We ran r²SCAN ΔSCF on r²SCAN+rVV10 geometries on an N atom (bonded to H and 2 C) of gaseous N,N'-diisopropyl-N'',N''-dimethylguanidine (Hguan) (isolated molecule) and found that its N 1s CEBE (vs. vacuum, calibrated to one measured line) is 404.61 eV, its N 1s CLS relative to N coordinated to 3 H in an isolated NH3 molecule is -0.91 eV, its initial-state contribution to the nitrogen 1s chemical shift from nitrogen with 3 bonded hydrogen neighbours in NH3 vapour is 0.75 eV and its N 1s final-state shift (screening part only) vs. N bonded to 3 H in NH3(g) is -1.66 eV.